First-principles data

As-on-Al substitution close to the Al2O3/In0.5Ga0.5As(001) interface, In0.5Ga0.5As cation-terminated, 5.8 Å into the amorphous Al2O3 from interface 1, the upper cation-terminated (001) face of In0.5Ga0.5As against Al2O3, at a site bonded to 5 O by TASK (remark: one site in one model; shallow levels aren't counted; includes a wider rearrangement of the stack) -> sole stable charge state within the In0.5Ga0.5As band gap 0.00 e